Computed values

Formula; Symmetry; System; Theory; Remark; Result
4H-SiC; P6₃mc; molybdenum on the silicon site (Mo_Si), quasi-cubic Si site, spin moment 1 μB in charge state +1 and 2 μB in charge state 0; HSE06 + one-dimensional multiphonon theory; "from an extrapolated curve; other routes probably dominate; such values missed their lab check badly, and real capture can be far faster"; "σp (direct multiphonon, 300 K, q = 0) 2.6e-19 cm²; σp (direct multiphonon, 150 K, q = 0) 2.8e-19 cm²; σp (direct multiphonon, 450 K, q = 0) 3.7e-19 cm²; nonradiative hole capture coefficient at 300 K, direct multiphonon emission, for a centre initially in charge state 0 2.4e-12 cm³/s; Ea of the hole-capture cross-section σp(T) around 300 K (initial charge state q = 0) 0.01 eV"
monoclinic HfO2; P21/c; Te on O's site, on the O site with 3 Hf neighbours at a mean 2.08 Å, net spin 1 μB at charge +1 and 0 μB at charge 0; r²SCAN + one-dimensional multiphonon theory with HSE06 coupling; "it has rearranged away from the named sites; one charge is never the lowest (negative U); the host also self-traps holes; depends on where the coupling is taken; such values missed their lab check badly, and real capture can be far faster"; σp (direct multiphonon, 300 K, q = 0) 3.3e-19 cm²
wurtzite GaN; -; molybdenum interstitial (Moᵢ), N↑ − N↓ equivalent to 2 μB at q = +2 and 1 μB at q = +1; DD-r²SCAN + one-dimensional multiphonon theory with HSE06 coupling; "from an extrapolated curve; near or past the s-wave limit, so it only shows fast capture; such values missed their lab check badly, and real capture can be far faster"; direct MPE electron capture cross section at 300 K (initial charge +2) 1.2e-13 cm²